Formula  Symmetry  Functional  Remark  Highest optical phonon frequency at Γ [cm^-1]
tetragonal BaAuZn2Si  I4mm  PET-OMat-S (machine-learned potential)  without LO-TO splitting  238